RPBE on rescaled r2SCAN geometries predicts that interstitial Cl in Ti2N (P42/mnm) (Cl takes a site of N and pushes that atom out, under 1 bar of Cl2, if no compound forms) (remark: not checked against measurements; the lowest interstitial has a host atom off its site, which may take a high barrier to reach; in the undisturbed crystal it would dissolve less, bind to vacancies more strongly and perhaps move faster) has a base-10 logarithm of the solid solubility of chlorine at 100 °C in atoms per matrix atom of -33.9, a base-10 logarithm of the solid solubility of chlorine at 400 °C in atoms per matrix atom of -20.8 and a base-10 logarithm of the solid solubility of chlorine at 800 °C in atoms per matrix atom of -14.7.
LDA gives wurtzite ZnS with Ca on 33.3% of the cation sites (stress-free, one quasi-random Zn32Ca16S48 cell, single domain) (remark: not checked against measurements) an elastic stiffness C11 of 72 GPa, an elastic stiffness C12 of 40 GPa, an elastic stiffness C13 of 30 GPa, an elastic stiffness C33 of 73 GPa and an elastic stiffness C44 of 18 GPa.
binary-encounter-Bethe (BEB) theory on G0W0 levels//ωB97X-D3(BJ) gives gaseous TaMeCl3 (name: trichloro(methyl)tantalum) (remark: not checked against measurements) a σ_ion (total, electron impact, 50 eV) of 17.8 Å², a σ_ion (total, electron impact, 70 eV) of 18.4 Å², a σ_ion (total, electron impact, 100 eV) of 17.6 Å², a σ_ion (total, electron impact, 200 eV) of 13.6 Å², a σ_ion (total, electron impact, 500 eV) of 7.81 Å² and a σ_ion (total, electron impact, 1000 eV) of 4.69 Å².
HSE06 on r2SCAN geometries gives an In atom (bonded to 5 O; 3.67 Å from the defect) at interstitial H (charge +1; as a hydroxyl; nearest metals Ga at 2.5 Å, In at 2.7 Å, Zn at 2.7 Å, Zn at 2.7 Å and Zn at 2.9 Å) in a-In–Ga–Zn–O with cation ratio In:Ga:Zn = 1:1:2 (remark: such values missed their lab check, which had only other elements; a learned potential made the glass) a C_Q(¹¹⁵In) of -141 MHz.
ωB97M-V/C-PCM//B3LYP-D4 predicts that HF-mediated Si–Ge bond scission in the SiGe model cluster Si(GeH₃)(OH)F-GeH₃ in water (extra explicit waters: 3, etchant: 1 M, mechanism: associative) (remark: this method missed its lab check) has a G_rel of the reactant complex (RC) at 25 °C, with the infinitely separated reactants set to zero of 27.6 kJ/mol, a first transition-state Gibbs energy referenced to infinitely separated reactants (silicon–fluorine bond formation and 2 hydrogen transfers, 25 °C) of 44.4 kJ/mol, a ΔG(INT1, adduct) at 25 °C relative to separated reactants of 34.3 kJ/mol, a free energy of the second transition state (Si–Ge bond breaking) relative to the isolated reactants at 25 °C of 64.5 kJ/mol, a ΔG of the second intermediate vs. separated reactants (bond broken, new group bound to the center, 25 °C) of 53.6 kJ/mol and a free energy of the product complex with respect to the isolated reactants at 25 °C of -91.1 kJ/mol.
RPBE//rev-vdW-DF2 gives the surface reaction CH₂C(C)O_ads → CHC(C)O_ads + H_ads on RuAl(110), Al/Ru termination (remark: not checked against measurements) a reaction energy for separately adsorbed reactants and products of 0.29 eV.
harmonic transition-state theory on optB88-vdW//rev-vdW-DF2 gives the reaction MoHCp(CO)3* → MoH(CO)3* + (Cp)* on Mo(110) precovered with 9.1 CO per nm² (in-plane cell area 1.75 nm²) (remark: the same calculation in rev-vdW-DF2 missed its lab check on clean surfaces' barriers; only an estimate, as no saddle converged; may be too fast, as any rise to the separated fragments isn't counted) a log10(k_1/s⁻¹), forward step, T = 200 °C of -37.5, a log10(k_1/s⁻¹), forward step, T = 300 °C of -28.1, a log10(k_1/s⁻¹), forward step, T = 400 °C of -21.5 and a log10 of the reactive sticking coefficient at 300 °C, neglecting site blocking by the layer of -14.5.
HSE06 predicts that a fluorine-for-nitrogen substitution neighboring an indium-for-gallium substitution in GaN (gallium mononitride) (charge +1, spin 1/2, about Cs symmetry, nucleus: N with 3 Ga at 1.92 Å and 1 In at 2.12 Å, 2.12 Å from the atom with the most spin) (remark: this charge is never the stable one) has an isotropic part of the nitrogen-14 hyperfine tensor of 26.8 MHz, a ¹⁴N anisotropic hyperfine constant b (A∥ = a + 2b) of 4.04 MHz, a ¹⁴N nuclear quadrupole coupling constant of -0.28 MHz, an asymmetry of the EFG tensor of 0.86, a Voronoi atomic spin population ρ of 0.083 electrons and a N_s↑ − N_s↓ in the atom's PAW sphere of 0.009 electrons.
HSE06 on r2SCAN geometries gives cubic SrF₂ (strontium difluoride) (#225) (cubic fluorite, shear plane (001), shear direction [110], all other σ_ij = 0) (remark: past the first instability in r2SCAN; on a coarse k-mesh that may miss the band edges) an energy gap E_g at the strain of maximum r2SCAN stress of 8.78 eV.
r2SCAN-D4/SMD//B3LYP-D4 predicts that the aqueous cleavage of the Si-H bond of Si(OSiH3)(SiH3)2-H (a cluster model of silicon's native oxide) by HF with H3O⁺ (3 further explicit waters, etchant at 1 mol/L, its parts already together, associative path) (remark: this method missed its lab check) has a ΔG‡(25 °C, largest rise from reactants or any earlier minimum) of 70.8 kJ/mol and a log10(k_Eyring/s⁻¹) per bond at 25 °C with 1 mol/L pre-associated etchant of 0.4.
PBEsol predicts that wurtzite GaN alloyed with Li and Zr at 12.5% and 25% of the cation sites, respectively (stress-free, single Ga₃₀Zr₁₂Li₆N₄₈ special quasirandom structure, collective polarization reversal through the hexagonal-BN-like intermediate) (remark: not checked against measurements) has a ferroelectric switching barrier of 130.1 meV per formula unit, an energy difference between the reversed and initial states at fixed dopant positions of -2.0 meV per formula unit and a P_s along c (ΔP/2) of 107.4 μC/cm².
r2SCAN on HSE06 geometries predicts that Ni on Ti's site in rutile TiO2 (P42/mnm) (charge +2, spin 1, about Cs symmetry, nucleus: Ni with 6 O at 1.85 to 1.87 Å, part of the defect, 1.86 Å from the atom with the most spin) (remark: not checked against measurements; a lower, rearranged state exists; the ground state is unsure; the sign means little, as η is near 1) has a NQCC of ⁶¹Ni of -5.66 MHz.
DD-r2SCAN gives Mg on Hf's site next to interstitial H in monoclinic HfO2 (P21/c) (net spin 0 μB at charge +1 and 1 μB at charge 0) (remark: one charge is never the lowest (negative U); one vibration describes it poorly; the host also self-traps holes; such barriers missed their lab check, and real ones can be far lower) a classical hole-capture energy barrier from the crossing of the configuration-coordinate curves, initial charge 0 of 0.32 eV.
B3LYP-D4/C-PCM with 12 explicit outer waters gives the aqueous [WF₂(OH)₄]²⁻ ion (octahedrally coordinated, triplet spin state) a W–F bond length (avg.) of 2.066 Å, a ⟨r(W–O_OH)⟩ of 2.028 Å, a number of solute–outer water hydrogen bonds with the solute as donor of 3 and a number of hydrogen bonds donated to the solute by outer-shell water molecules of 9.
harmonic transition-state theory on optB88-vdW//rev-vdW-DF2 predicts that *COOH → *CO₂ + *H over Rh(100) (remark: the same calculation in rev-vdW-DF2 missed its lab check on barriers) has a log10(k_1/s⁻¹), forward step, T = 200 °C of 4.7, a log10(k_1/s⁻¹), forward step, T = 300 °C of 6.3, a log10(k_1/s⁻¹), forward step, T = 400 °C of 7.5 and a log10 of the reverse rate constant in s⁻¹ at 300 °C, per site at unit coverages of 5.7.
PBEsol ΔSCF on r2SCAN+rVV10 geometries predicts that an N atom (bonded to 2 C and Hf, and to Si of the surface; one of 2 alike) of intact adsorbed Hf(NEtMe)4 on pristine p(2×2)-reconstructed Si(100) with buckled dimers (at a coverage of 0.42/nm²) (remark: not checked against measurements) has an E_B(N 1s) − E_B(N 1s of N bonded to 2 C and one Hf in gaseous TEMAH) of 1.33 eV.
r2SCAN-D4/SMD//B3LYP-D4 with no outer waters and a literature proton hydration energy predicts that the loss of H⁺ and H₂O from the neutral complex [Mg(C₄H₄O₆)(H₂O)₅] to form [Mg(C₄H₃O₆)(H₂O)₄]⁻ in water (ligand, in any protonation state: L-tartrate) (remark: the same calculation in ωB97M-V/SMD missed its lab check; the method's mean absolute error on like measurements is 4.0 log units) has a pK_a at 25 °C of 16.0.
CCSD(T)//ωB97X-D3(BJ) (ωB97X-V for some structures) predicts that the gas-phase ligand exchange WH3(O)F + SiH4 → WH4(O) + SiH3F (remark: not checked against measurements; the saddle lies below the separated products; its basis overbinds saddles with such heavy atoms, so the barrier is probably too low) has a singlet TS enthalpy relative to isolated reactants (T = 298 K) of 51.1 kJ/mol.
harmonic transition-state theory on RPBE//rev-vdW-DF2 predicts that the reaction AlCpI* → Al(Cp)* + I* on Al/Cu-terminated η2-CuAl(001) (axes b < c < a) (remark: an adsorbate has partly split) has a log10(k_1/s⁻¹), forward step, T = 200 °C of 4.7, a log10(k_1/s⁻¹), forward step, T = 300 °C of 5.8 and a log10(k_1/s⁻¹), forward step, T = 400 °C of 6.6.
r2SCAN ΔSCF gives gallium on the arsenic site neighboring a zinc-for-gallium substitution in GaAs (gallium monoarsenide) (charge -1, atom: Ga with 3 Ga at 2.38 Å and 1 Zn at 3.07 Å, part of the defect) (remark: such values missed their lab check, which had only other elements; one k-point can split like atoms by about 0.3 eV; less sure, as charge may have moved towards the hole) a Ga 2p core-level shift relative to the perfect crystal of -1.05 eV and a screening contribution to the Ga 2p binding-energy shift with respect to the pristine crystal of -0.27 eV.
r2SCAN-D4//ωB97X-D3(BJ) predicts that gaseous Co(OSi(OH)3)Cp has a spin-state splitting ΔE_DQ = E(doublet) − E(quartet) of 3.5 kJ/mol.
r2SCAN+rVV10 predicts that a C atom (in a molecule with no bond to the surface; bonded to H, O and C) of intact adsorbed benzaldehyde on α-cristobalite SiO₂(101) with OSiMe3 and OH coverages of 2.4 and 2.4 nm⁻² (at a coverage of 0.61/nm²) (remark: one of several forms of this termination; at best metastable, as a reacted form is lower) has a length of the C–H bond of 1.10 Å, a length of the C–O bond of 1.22 Å, a d(C–C) of 1.46 Å and a vertical distance above the highest heavy atom of the adsorbate-free surface of -1.2 Å.
r2SCAN+rVV10 predicts that a single Al adatom on Al(111) with Ir in a quarter of its top layer (remark: a lower site may have been missed; the added element's arrangement is assumed) has a nearest Al neighbor distance in the transition-state geometry of the most favorable hop of 2.61 Å, a height above the topmost atom of the clean surface at the saddle point of the lowest-barrier hop of 2.12 Å and an absolute Hirshfeld spin moment of the adatom at the saddle point of the easiest hop of 0.00 μB.
r2SCAN predicts that cubic Ru (elemental ruthenium) (#225) (at a constant hydrostatic pressure of 8 GPa) has a lattice constant a of 3.756 Å.